formula & case & theory & minimum bond distance r_min(Nb–Cl) [Å] & longest Nb-Cl bond distance [Å] & minimum adsorbate–substrate bond length d(Nb–Ru) [Å] & longest Nb–Ru(surf) bond length [Å] & Δz above the uppermost heavy atom of the adsorbate-free surface [Å] \\
\hline
adsorbate-free Ru(0001) & Nb atom (bonded to 5 Cl, and to 3 Ru of the surface) of intact adsorbed NbCl5, coverage 0.99 × 10¹⁴ cm⁻² & r²SCAN+rVV10 & 2.37 & 2.64 & 2.47 & 2.95 & 2.2 \\